Simulation summary

Task: estimate the HSE06 on r2SCAN+rVV10 geometries result for Hf0.5Zr0.5O2:Sn (Pca2₁, Sn on 6.25% of cation sites) (clamped to the polar phase's (001) plane at 0% biaxial strain, in its own lowest orientation, one quasi-random Hf15Zr15Sn2O64 cell) (remark: not checked against measurements).
Answer: calculated band gap (counting any defect levels) 5.42 eV

Task: estimate the HSE06 on r2SCAN+rVV10 geometries result for zinc blende GaN with Li on 8.33% of the cation sites and Ta on 8.33% of the cation sites (stress-free, one quasi-random Ga40Li4Ta4N48 cell) (remark: this method missed its lab check).
Answer: calculated band gap (counting any defect levels) 1.99 eV

Q: What does HSE06 on r2SCAN+rVV10 geometries give for Ca/Sn co-substituted wurtzite GaN with cation-site fractions of 4.17% Ca and 4.17% Sn (stress-free, one quasi-random Ga44Ca2Sn2N48 cell, lowest unconstrained path found for polarization reversal in 48 formula units)?
A: The calculated band gap (at the transition state) is 2.72 eV.

Task: estimate the HSE06 on r2SCAN+rVV10 geometries result for Mg/Zr co-substituted wurtzite GaN with cation-site fractions of 8.33% Mg and 8.33% Zr ((0001) film at 0% biaxial strain, one quasi-random Ga40Mg4Zr4N48 cell, uniform polarization reversal through the layered hexagonal structure).
Answer: calculated band gap (at the transition state) 2.87 eV

Q: What does HSE06 give for Sr-doped t-ZrO2 (P42/nmc) with 3.12% cation substitution, 1.56% charge-compensating and 3.12% uncompensated O vacancies per O site (stress-free, one quasi-random Zr31SrO61 cell) (remark: not checked against measurements; the tetragonal cell is distorted, and is tetragonal only on average)?
A: The calculated band gap (counting any defect levels) is 1.96 eV.

Task: estimate the HSE06 on r2SCAN+rVV10 geometries result for tetragonal P42/nmc ZrO2 with Ba and Ta substituting 6.25% and 12.5% of the cations, respectively (stress-free, one quasi-random Zr26Ta4Ba2O64 cell) (remark: not checked against measurements; the tetragonal cell is distorted, and is tetragonal only on average).
Answer: calculated band gap (counting any defect levels) 5.00 eV

Task: estimate the HSE06 on r2SCAN+rVV10 geometries result for Ca-doped layered hexagonal Zn0.67Mg0.33O (16.7% of cation sites, layers held flat) (stress-free, one quasi-random Zn24Mg16Ca8O48 cell) (remark: this method missed its lab check).
Answer: calculated band gap (counting any defect levels) 3.38 eV

Q: What does HSE06 on r2SCAN+rVV10 geometries give for Mg/Hf co-substituted wurtzite AlN with cation-site fractions of 16.7% Mg and 16.7% Hf ((0001) film at +2% biaxial strain, one quasi-random Al32Mg8Hf8N48 cell, lowest unconstrained path found for polarization reversal in 48 formula units)?
A: The calculated band gap (at the transition state) is 3.08 eV.